Computed values

Compound; Space group; Functional; Remark; Energy of mixing from SnPbGe3Si3 and SnPbC3Si3 in the Pm structure [meV/atom]
SnPbGe2CSi3; Pm; HSE12s; doubtful: the cell and its end members may not have kept one structure; 112.3